First-principles data

AgAlTe2 (space group I-42d), +1.6% uniaxial strain along [110] | PET-OMAD-S (machine-learned potential) | strain energy per atom: 0.978 meV per atom | uniaxial stress (tension positive): 0.662 GPa
triclinic Al2Ga2S2TeSe3 (space group No. 1) | MS2 (remark: doubtful: it includes the strain energy of another functional's geometry) | enthalpy of formation: -0.76 eV per atom
H-LaBO3 | PET-OMAD-S (machine-learned potential) | bulk modulus B: 88 GPa
trigonal AlInBSb3 (space group No. 156) | LDA+SOC | DOS near EF (about ±0.2 eV): 0.092 states/eV per atom
rhombohedral indium gallium phosphide InGa6P7 (space group No. 160), under an applied pressure of 4 GPa | r²SCAN | volume change: -4.250 %
monoclinic yttrium scandium indium nitride YSc2In2N5 (space group No. 8) | LDA (remark: doubtful: it includes the strain energy of another functional's geometry) | enthalpy of formation: -1.36 eV per atom
monoclinic In4S5Te (space group No. 12) | r²SCAN | crystallographic density Dx: 5.025 g cm⁻³ | mean distance to the closest neighbouring atom: 2.602 Å | cell length a: 16.31 Å | lattice constant b: 3.906 Å | lattice constant c: 8.067 Å | conventional unit-cell parameter β: 106.1 degrees
orthorhombic palladium silver oxide PdAgO2 (space group No. 47), +2% biaxial strain in (001), no Poisson relaxation | HSE06 (remark: without LO-TO splitting) | highest optical phonon frequency at Γ: 543 cm-1
rhombohedral Zr-V-Al compound Zr2VAl3 (space group No. 166), -2.4% [0001] uniaxial strain | HSE06 (remark: doubtful) | strain energy per atom: 7.177 meV per atom | uniaxial stress (tension positive): -5.509 GPa
trigonal tantalum zirconium vanadium nitride Ta3ZrVN5 (space group No. 156) | r²SCAN+SOC | DOS near EF (about ±0.2 eV): 0.226 states/eV per atom
cubic Ta-Ru-Co-Zn compound TaRuCoZn (space group No. 216) | HSE06 | enthalpy of formation: -0.30 eV per atom
ScZrBi (space group I4/mmm) | WC | V/N: 23.7 Å^3/atom